Computed values

NH₂/NH-terminated β-Si₃N₄(0001) (6.0 NH₂/nm², 6.0 NH/nm²), etch step (*N)2(*NH)ZrF + HF(g) → (*N)2ZrF2···*NH2 (HF adding across the Zr-N back bond (to *NH); Zr in place of the reacting Si atom; the site also has a dative bond to *NH), simulation cell of 1.50 nm² | RPBE//r²SCAN+rVV10 (remark: r2SCAN+rVV10 missed its lab check on barriers) | activation energy from the adsorbed state 0.70 eV | E_TS (relative to separated reactants) 0.28 eV | activation energy of the reverse reaction 1.33 eV | E_a,overall (largest value of later-state energy minus earlier-state energy) 0.70 eV
reaction Al(CH3CH(CH2)CH3)(iPr-amd)* → Al(CH3CH(CH2)CH3)* + iPr-amd* on Al-terminated Ni2Al3(10-11), iPr-amd: N,N'-diisopropylacetamidinate | harmonic transition-state theory on optB88-vdW//rev-vdW-DF2 (remark: the same calculation in rev-vdW-DF2 missed its lab check on barriers) | log10(k_1/s⁻¹), forward step, T = 200 °C 2.0 | log10(k_1/s⁻¹), forward step, T = 300 °C 4.2 | log10(k_1/s⁻¹), forward step, T = 400 °C 5.7 | log10 of the reverse rate coefficient in s⁻¹ per surface site at 300 °C, for unit coverages of the reacting species 2.2